[Au(SO<sub>4</sub>)(H<sub>2</sub>O)]⁻(aq), linear, singlet, ligand bound by 1 sulfuryl O; ligand, in any protonation state: sulfate
functional: B3LYP-D4/C-PCM with no outer waters
bond length from Au to the ligand's sulfuryl O: 2.022 Å
length of the Au–O(aqua) bond: 2.086 Å